First-principles data

formula; case; method; remark; smallest bond length d(Si–Br) [Å]; longest Si-Br bond distance [Å]; vertical offset Δz from the highest non-H atom of the pre-adsorption surface [Å]
bare NiSi(010), in the setting Pnma, whose b is the shortest axis; Si atom (bonded to 4 Br) of intact adsorbed SiBr4, coverage 0.89 per nm²; r2SCAN+rVV10; "the thin slab distorts; the surface is metastable, as it has a lower form; at best metastable, as a reacted form is lower"; 2.19; 2.24; 3.7